Calculated properties

Al1 Mo2 N1 in P6<sub>3</sub>/mmc (same cell size and shape as Mo<sub>2</sub>CrN) was studied in hybrid DFT (HSE06), where its theoretical band gap equals 0.00 eV.
Mg1 Se4 Sn2 Sr1 in P2/m was studied in DFT (PBEsol), where its theoretical band gap equals 0.27 eV.